Calculated properties

Within r²SCAN, AsBr3Sr3 [Pm-3m] is found to have a reciprocal of the direction-averaged inverse hole effective mass of 0.413 m_e. SrGaInS4 [P4/nbm] was studied in HSE, where its calculated Eg (direct) equals 3.731 eV, its reciprocal of the direction-averaged inverse hole effective mass equals 0.919 m_e, its Voigt–Reuss–Hill shear modulus equals 19.45 GPa, its E_Hill equals 48.89 GPa, its elastic stiffness coefficient c11 equals 51.49 GPa and its elastic stiffness coefficient c12 equals 20.18 GPa. AgHS [Aem2] was studied in HSE06+D3, where its largest Ag–ligand distance in the first coordination shell equals 2.369 angstrom. Within WC, As2LaPd2 [Fmmm] is found to have a DOS within ~0.4 eV of EF of 0.346 states/eV per atom. ordered Mo0.5W0.5S3 [C2/m] was studied in revTPSS (remark: doubtful: it includes the strain energy of another functional's geometry), where its heat of formation equals -0.20 eV atom⁻¹. Mg2O7Ta2 [C2/m] was studied in MACE-MPA-0 (machine-learned potential), where its lowest q = 0 optical phonon frequency ν_opt (minus sign if imaginary) equals 51.31 cm-1. Within GGA-PBEsol, N4Nb3Ru [P-3m1] is found to have a heat of formation of -0.81 eV atom⁻¹. ordered Sn0.25Ge0.125Si0.625 [P-42m] was studied in HSE, where its average volume per atom equals 23.8 Å³ per atom. Within HSE, MgCd3SeTe3 [R3m] (+3.6% shear strain between [11-20] and [0001]) (remark: without LO-TO splitting) is found to have a highest-frequency Γ mode without LO–TO splitting of 256 cm-1. Within AM05, AlCa2Mg3 [R-3m] (remark: without LO-TO splitting) is found to have a highest-frequency Γ mode without LO–TO splitting of 336 cm-1. Zn7S3Te4 [Imm2] was studied in GGA-PBEsol, where its polycrystalline shear wave velocity equals 2.282 km/s and its Debye temperature from elastic constants equals 263.4 K. Within GGA-PBEsol, ordered Cs0.75K0.25HO [P1] is found to have a mean nearest-neighbour (NN) distance of potassium for a coordination number of 11 of 2.981 angstrom. Within HSE, NbTaVW [F-43m] is found to have an average volume per atom of 16.1 Å³ per atom. S3Se2TeZr3 [P3m1] (biaxially strained by -2.4% in the (0001) plane) was studied in BEEF-vdW, where its DOS within ~0.2 eV of EF equals 0.236 states/eV per atom, its elastic strain energy equals 11.25 meV/atom and its avg. in-plane stress (+ = tension) equals -2.998 GPa. Cd2PbS2Te [I-4m2] (lattice fixed to that of Cd2HgS2Te) was studied in DD-PBE0, where its calculated Eg (direct) equals 1.723 eV. Within HSE, YFe2GeSi [I4mm] (+0.75% biaxial strain in the (001) plane) is found to have a calculated bandgap energy of 0.00 eV.